Compound & System & Theory & Minimum hydrogen–oxygen separation r_min [angstrom] & Bond-stretching force constant k between H and its nearest O neighbor [eV/Å²] & d(H–O) for the 2nd closest O atom [angstrom] & Bond-stretching force constant between hydrogen and its 2nd closest oxygen atom [eV/Å²] \\
\hline
monoclinic ZrO2 & hydrogen substituting for oxygen (H_O), threefold-coordinated O site, +1 charge state & DFT (PBEsol) & 2.44 & 1.7 & 2.47 & 1.6 \\